First-principles data

## ZrPd3Ge4 [Pm]
MACE-MPA-0 (machine-learned potential) results
remark: doubtful: it relaxed to a cell whose proportions differ from the given one's by over 8%
compression modulus: 108 GPa

## Zr-Ru-Ga compound Zr₆RuGa₂ [P6̄2m, no. 189]
HSEsol results
compression modulus: 123 GPa

## Ti-W-Al compound TiWAl₆ [C2/m, no. 12]
MACE-MPA-0 (machine-learned potential) results
compression modulus: 148 GPa

## Hg3Zn5S7Se [P3m1]
PET-MAD-S 1.6 (machine-learned potential) results
compression modulus: 64 GPa

## ordered Sn₀.₄Si₀.₂Ge₀.₄ [R3m, no. 160]
SevenNet-0 (machine-learned potential) results
compression modulus: 44 GPa

## Co5B2 [C2/c]
DFT-PBEsol results
compression modulus: 273 GPa

## AgBaFSe [P4/nmm, no. 129]
DFT-r2SCAN results
compression modulus: 53 GPa

## Nb-Ni compound NbNi₄ [I4/m, no. 87]
SevenNet-0 (machine-learned potential) results
compression modulus: 213 GPa